First-principles data

[r2SCAN+rVV10] clean, adatom-reconstructed silicon(111)-2×2 surface, band of the symmetric As-H stretch of AsH2 bonded to Si (one mode per cell) at the reacting site after the step AsH3(g) → AsH2* + H* (at an adatom and the nearest rest atom (bare Si and bare Si)), 1.5 nm² cell (remark: the product may have lower forms): average interatomic distance in the bonds that stretch = 1.521 Å, longitudinal Cartesian force constant between the bonded atoms = 16.8 eV/Å²